Calculated properties

formula  case  functional  length of its H-O bond to the surface (before the kick) [Å]  Bader charge of the kicked H (before the kick) [e]  mean Bader charge of the O bonded to it (before the kick) [e]
AlN(10-10), with one OH on each top Al and one H on each top N  recoil ejection of H from the surface, kick along the outward normal to the H atom, which has 1 H-O bond to the surface and is outermost, 0.93 nm² cell at 0 K  DFT-r2SCAN  0.97  0.69  -1.51